First-principles data

hybrid DFT (HSE06) predicts that AgTiTaO5 in P-1 has a theoretical band gap of 3.65 eV.

DFT (r2SCAN) gives VCo3Si4 in R3 a shear modulus of 109 GPa and a Young's modulus of 276 GPa.

r2SCAN+rVV10 gives the (2-1-12) Cu2Mg8S9 surface in P-31m a surface energy of 0.61 J/m2.

DFT (r2SCAN) predicts that Au2GeP3 in Pc has a shear modulus of 39 GPa and a Young's modulus of 102 GPa.